Simulation summary

DFT (r2SCAN) gives RuZnO₄ (space group P2/c) a density of 6.01 g/cm³, an energy above competing phases of 45 meV/atom and a cohesive energy of 4.31 eV/atom.

DFT-PBEsol predicts that RuPr₃Ge₂ (space group Pnma) has a density of 7.48 g/cm³, an energy above competing phases of 19 meV/atom and a states at Fermi level of 0.75 per eV per atom.